Simulation summary

O at the Σ9 (114)[1-10] symmetric tilt grain boundary in bcc W (interstitial, 4.69 solute atoms per nm²) was studied in LAK + Landauer transport (remark: the same calculation in r2SCAN missed its lab check on pure metals' clean boundaries; the solute changed the boundary's structure; the functionals differ widely on the added resistance; may not be converged), where its increase in resistance-area product over the clean boundary equals 0.17 fΩ m², its area-specific resistance equals 1.72 fΩ m², its mean reflection coefficient for electrons equals 56.8 % and its Landauer conductance divided by cross-sectional area equals 0.3306 ×10¹⁵ S/m². Within PBEsol + Landauer transport, Ti at the Σ3(112)[11̄0] symmetric tilt GB in fcc Ir (on Ir sites, solute coverage 5.52 atoms/nm²) (remark: the same calculation in r2SCAN missed its lab check on pure metals' clean boundaries; the solute hardly binds there; the solute's site lies off the boundary plane; may not be converged) is found to have an increase in resistance-area product over the clean boundary of 0.355 fΩ m², an area-specific resistance of 0.917 fΩ m², a mean reflection coefficient for electrons of 64.8 % and a Landauer conductance divided by cross-sectional area of 0.7067 ×10¹⁵ S/m².